* CdSrFr4Te4 (space group I222): r2SCAN+rVV10 total magnetic moment per atom 0.00 μB per atom
* NbRhF8 (space group P2221): r2SCAN+rVV10 total magnetic moment per atom 0.00 μB per atom
* RuY2O6 (space group P212121): r2SCAN total magnetic moment per atom 0.22 μB per atom
* SnIn2O2 (space group Cmcm): r2SCAN+rVV10 total magnetic moment per atom 0.00 μB per atom